Simulation summary

Ag2AlGaO4 in P-6m2, 2 + 2 superlattice / PBEsol+D3 / hole mass (harmonic mean over directions): 1.281 m_e
SrLiCuO$_2$ in P-4m2, #115, 2 + 2 superlattice / vdW-DF-C09 / hole mass (harmonic mean over directions): 1.092 m_e
Sn$_2$SeS in Pm, #6, 1 + 1 superlattice / rev-vdW-DF2 / hole mass (harmonic mean over directions): 0.140 m_e
AlGaN2 in P3m1, 1 + 1 superlattice / LDA / hole mass (harmonic mean over directions): 0.708 m_e
Li$_2$MnBr$_2$Cl$_2$ in Cmmm, #65, 1 + 1 superlattice / EV93 (remark: doubtful) / hole mass (harmonic mean over directions): 1.919 m_e
KHSO$_3$ in P-1, #2 / LDA (remark: doubtful) / hole mass (harmonic mean over directions): 5.629 m_e
Ba4SbBiO in I4mm / r²SCAN / hole mass (harmonic mean over directions): 0.278 m_e
Pb$_3$SnS$_2$Te$_2$ in Cm, #8 / GGA-PBEsol (remark: doubtful) / hole mass (harmonic mean over directions): 0.123 m_e
MgZnC2N4 in R-3m, 1 + 1 superlattice / HSE (remark: doubtful) / hole mass (harmonic mean over directions): 1.328 m_e
CdHgC2N4 in P-3m1, 3 + 3 superlattice / LDA / hole mass (harmonic mean over directions): 1.509 m_e
LiLuPdGe in F-43m / LDA (VWN) / hole mass (harmonic mean over directions): 0.216 m_e
SrLiSbTe$_3$ in P2$_1$/m, #11 / AM05 (remark: doubtful) / hole mass (harmonic mean over directions): 0.589 m_e
GeAsSe in C2/m, #12 / r²SCAN / hole mass (harmonic mean over directions): 0.422 m_e
Y$_2$SeSF$_2$ in P2/c, #13, 2 + 2 superlattice / r²SCAN / hole mass (harmonic mean over directions): 1.046 m_e
Rb2ZrBr6 in Fm-3m / LDA (remark: doubtful) / hole mass (harmonic mean over directions): 0.905 m_e
BaMgSbH in P4/nmm, #129 / HSE / hole mass (harmonic mean over directions): 0.402 m_e
GeSi$_3$ in I-42d, #122 / r²SCAN / hole mass (harmonic mean over directions): 0.192 m_e
Na$_2$Cu$_2$BrClI$_2$ in P3m1, #156, 2 + 2 superlattice / r2SCAN+D4 / hole mass (harmonic mean over directions): 0.813 m_e
HfTiS$_4$ in P-3m1, #164, 1 + 1 superlattice / LDA (remark: doubtful: the gap is so narrow that the bands may be inverted) / hole mass (harmonic mean over directions): 0.591 m_e
CsAlBiH in P3m1, #156 / GGA-PBEsol / hole mass (harmonic mean over directions): 0.110 m_e / shear modulus (Hill average): 14.57 GPa / Young's modulus (Hill average): 36.44 GPa / elastic constant C11: 58.90 GPa / elastic constant C12: 18.56 GPa / elastic constant C13: 12.25 GPa
SrLi$_2$O$_2$ in I4$_1$/amd, #141 / vdW-DF-C09 (remark: doubtful) / hole mass (harmonic mean over directions): 1.727 m_e
3C-SiC in F-43m / GFN1-xTB (tight binding) / hole mass (harmonic mean over directions): 0.725 m_e; vs experimental value: hole mass = 0.45 m_e (3C)
CsNaZn$_2$AsP in Pm, #6, 2 + 2 superlattice / mTASK / hole mass (harmonic mean over directions): 0.496 m_e
SnPbSb$_2$O$_4$ICl in Cm, #8, 2 + 2 superlattice / GGA-PBEsol / hole mass (harmonic mean over directions): 1.358 m_e / shear modulus (Hill average): 23.03 GPa / Young's modulus (Hill average): 58.33 GPa / Poisson's ratio (Hill average): 0.267 / longitudinal speed of sound in a polycrystal: 3.291 km/s / transverse speed of sound in a polycrystal: 1.857 km/s
CaMgPN$_3$ in Cm, #8, 1 + 1 superlattice / LMBJ / hole mass (harmonic mean over directions): 3.323 m_e
SrCaMgH$_6$ in P-3m1, #164, 2 + 2 superlattice / HSE / hole mass (harmonic mean over directions): 0.463 m_e
MgCdHg$_2$Se$_4$ in Pmm2, #25 / OFR2 (remark: doubtful: the gap is so narrow that the bands may be inverted) / hole mass (harmonic mean over directions): 0.097 m_e
HfZrSn$_2$S$_8$ in P2$_1$/m, #11, 2 + 2 superlattice / r2SCAN+D3(BJ) / hole mass (harmonic mean over directions): 0.712 m_e / median energy of the optical transitions: 5.298 eV
CsAlAsH in P3m1, #156 / LDA / hole mass (harmonic mean over directions): 0.913 m_e / shear modulus (Hill average): 23.25 GPa / Young's modulus (Hill average): 58.22 GPa / elastic constant C11: 87.85 GPa / elastic constant C12: 26.30 GPa / elastic constant C13: 22.57 GPa
MgZrO$_3$ in R3c, #161 / GGA-PBEsol (remark: doubtful) / hole mass (harmonic mean over directions): 3.148 m_e
CsKCAs$_2$ in Cm, #8, 1 + 1 superlattice / LDA (remark: doubtful) / hole mass (harmonic mean over directions): 1.085 m_e
AgAuAl$_2$S$_4$ in P3m1, #156, 1 + 1 superlattice / GGA-PBEsol / hole mass (harmonic mean over directions): 0.763 m_e